Simulation summary

GeTe (Pnma) | DFT-HSE06 | calculated band-gap energy: 0.6 eV; vs observed: GeTe (amorphous): optical gap 0.7 eV (298 K, Tauc extrapolation, optical absorption)
SrAuZn (P-6m2) | DFT-PBEsol | E_form: -0.5 eV per atom
Zn7Au2S8 (F-43m) | DFT-r2SCAN | mass density: 5.35 g/cc | energy of cohesion: 3.02 eV per atom
LiSnI3 (R-3) | optB86b-vdW | E_form: -0.8 eV per atom